DFT results

Q: What does WC give for Ba$_2$LaNbO$_6$(0 1 0) surface (C2/m) (6.1 Å thick film)?
A: The ionization energy is 4.40 eV.

Q: What does HSE06 hybrid DFT give for a sheet of As3Sb3Se4Te5 (remark: doubtful)?
A: The ionization energy is 4.91 eV.

Q: What does GGA-PBEsol give for TaNbO$_5$(0 1 0) surface (Cm) (5.8 Å thick film)?
A: The ionization energy is 6.07 eV.

Q: What does HSE06@PBE give for a (001) film of ZrO2 (about 8 Å thick)?
A: The ionization energy is 6.39 eV.

Q: What does GGA-PBE give for the (001) surface of rutile HfO2 (P42/mnm) (9.6 Å film)?
A: The ionization energy is 6.05 eV.

Q: What does PBEsol+D3(BJ) give for Hg$_2$ZnS$_2$Se(11-20) surface (P3m1) (8.3 Å thick film)?
A: The ionization energy is 5.72 eV.

Q: What does GGA-PBEsol give for InAlN$_2$(11-20) surface (P3m1) (8.3 Å thick film)?
A: The ionization energy is 5.36 eV.

Task: estimate the r2SCAN+rVV10 result for the (10-10) surface of 4H-SiC (P63mc) (10.7 Å film, hydrogen-capped).
Answer: ionization energy 5.20 eV